Computed values

formula & space group & system & functional & strain-induced change in total energy [meV per atom] & direction-averaged in-plane stress σ$_{ip}$ (positive for tension) [GPa] \\
\hline
Hf$_3$O$_8$Ti & C222, #21 & -1% (001) biaxial strain & MACE-MPA-0+D3(BJ) (machine-learned potential) & 1.644 & -1.982 \\